At the DFT-r2SCAN level, MgNiP (space group Pnma) shows a stiffness matrix element C44 of 84.1 GPa, a stiffness matrix element C55 of 51.9 GPa and a stiffness matrix element C66 of 36.6 GPa.
At the DFT-r2SCAN level, Ba6IrPd2Au (space group R3) shows a heat of formation of -0.44 eV/atom.
At the r²SCAN+rVV10 level, C2H7N3S (space group P2_1/c) shows a dNN(H–N) of 1.01 Å, a dNN(C–H) of 1.09 Å, a dNN(C–N) of 1.33 Å and a dNN(C–S) of 1.71 Å.
According to r²SCAN+U, AgNiIrF6 (space group P-31c) has a Bader partial charge averaged over Ag sites of 0.86 e, a Bader partial charge averaged over Ni sites of 1.49 e, a Bader partial charge averaged over Ir sites of 1.71 e and a Bader partial charge averaged over F sites of -0.68 e.